initially bare Al(110), then modified (added O: 1.1 per nm²), recoil ejection of Al from the surface, kick along the outward normal to the Al atom, which has 6 Al-Al and 1 Al-O bonds to the surface and lies 0.43 Å below the highest atom, 0.90 nm² cell at 0 K | r2SCAN molecular dynamics (remark: not checked against measurements) | estimated final outward KE of ejected Al following a recoil of 5.551 eV: 0.33 eV | estimated final outward KE of ejected Al following a recoil of 6.8 eV: 1.86 eV
fluorinated α-Al2O3(0001), with 5.1 terminal F and 5.1 bridging F per nm², recoil ejection of Al from the surface, kick along the outward normal to the Al atom, which has 5 Al-O and 1 Al-F bonds to the surface and lies 3.24 Å below the highest atom, 1.37 nm² cell at 0 K | r2SCAN molecular dynamics (remark: not checked against measurements) | estimated final outward KE of ejected Al following a recoil of 25.42 eV: 1.54 eV